Simulation summary

| Compound | Symmetry | Theory | Remark | Enthalpy of formation [eV/atom] | experiment |
|---|---|---|---|---|---|
| Pb5STe2Se2 | Imm2 | DFT-PBEsol | - | -0.4 | - |
| Ti2TaC2N | P-3m1 | WC | doubtful: it includes the strain energy of another functional's geometry | -1.3 | - |
| CaAu2GaGe | P4/nmm | PET-OMAD-S (machine-learned potential) | - | -0.6 | - |
| HfTa5Ir10 | P2/m | DFT-PBEsol | - | -0.6 | - |
| ZrPtS3Te | P3m1 | SCAN+rVV10 | doubtful: it includes the strain energy of another functional's geometry | -1.1 | - |
| PrAlH6 | R-3m | MACE-MPA-0 (machine-learned potential) | - | -0.4 | - |
| MgNbOsGa | F-43m | DFT (LDA) | doubtful: it includes the strain energy of another functional's geometry | -0.2 | - |
| HfIrSn | Pnma | MS-PBEl | doubtful: it includes the strain energy of another functional's geometry | -0.6 | - |
| Pd4Ni4Pt | I4/mmm | PET-OMat-S (machine-learned potential) | - | 0.0 | - |
| LaYTa2O8 | C2 | DFT-HSE06 | - | -3.4 | - |
| IrRhPt4Al8 | P2/m | optB88-vdW | doubtful: it includes the strain energy of another functional's geometry | -1.0 | - |
| SmCo2Ge2 | I4/mmm | MACE-MPA-0 (machine-learned potential) | - | -0.6 | - |
| Fe2PdNi2 | P4/mbm | MACE-MPA-0 (machine-learned potential) | - | 0.0 | - |
| K2Al2SeSTe2 | C2 | DFT-PBEsol | - | -0.9 | - |
| AgPd4Sn | F-43m | DFT-PBEsol | - | -0.1 | - |
| Rb2PbSn2Se4 | C2/m | DFT-r2SCAN | - | -0.8 | - |
| MgSc2MnO6 | R-3 | r2SCAN+rVV10 | doubtful: it includes the strain energy of another functional's geometry | -3.1 | - |
| TiSn4Se10 | P-3m1 | rVV10 | - | -0.4 | - |
| CsSnTe2S | P-1 | DFT-r2SCAN | - | -0.7 | - |
| Ba4Mg3ZnGe4 | Imm2 | DFT-HSE06 | doubtful: it includes the strain energy of another functional's geometry | -0.5 | - |
| TiFeCoGa | F-43m | DFT (LDA) | doubtful: it includes the strain energy of another functional's geometry | -0.5 | - |
| Na3Sr3P2Sb | P-62m | DFT-PBEsol | - | -0.8 | - |
| rubidium copper trichloride | I4/mmm | r2SCAN+SOC | doubtful: it includes the strain energy of another functional's geometry | -1.4 | - |
| IrPt3 | P4/nmm | optB88-vdW | doubtful: it includes the strain energy of another functional's geometry | 0.0 | - |
| CaAs2 | Pnma | DFT (LDA) | doubtful: it includes the strain energy of another functional's geometry | -0.8 | - |
| Zn2PSb3 | Cmc2_1 | DFT-PBEsol | - | 0.1 | - |
| aluminium sulfide | R-3c | WC | - | -1.2 | Al2S3 (P61): formation enthalpy = -172.9 kcal/mol (298 K, combustion microbomb calorimetry) |
| GdFeC2 | Amm2 | DFT-PBEsol | doubtful | -0.3 | - |
| SrAu6Si | R-3m | BEEF-vdW | doubtful: it includes the strain energy of another functional's geometry | -0.3 | - |
| Ba4GeTeBr2 | P2/m | DFT-r2SCAN | - | -1.8 | - |
| Pd6ZnSi | I4/mmm | DFT-PBEsol | - | -0.4 | - |
| Mg3CdTe4 | Pm-3m | DFT-PBEsol | - | -0.7 | - |